Simulation summary

| crystal | system | functional | remark | calculated gap of the thin slab with its surface states (before the step) [eV] | highest occupied level of the slab (before the step, relative to vacuum) [eV] | lowest unoccupied level of the slab (before the step, relative to vacuum) [eV] | calculated gap of the thin slab with its surface states (after the step, with any gaseous product gone) [eV] | highest occupied level of the slab (after the step, with any gaseous product gone, relative to vacuum) [eV] | lowest unoccupied level of the slab (after the step, with any gaseous product gone, relative to vacuum) [eV] |
|---|---|---|---|---|---|---|---|---|---|
| chlorine-passivated Si(100)-2×1 surface with one chlorine atom on each dimer atom | etch step (*Si)2(*SiCl)SiCl + CF2(g) → (*Si)2SiCl-CF2-*SiCl (CF2 inserting into the Si-Si dimer bond), lateral cell size: 1.18 nm² | HSE06-D3(BJ)//r2SCAN+rVV10 | its k-points omit Γ, so the gap may be too wide | 1.95 | -6.55 | -4.60 | 2.03 | -6.71 | -4.68 |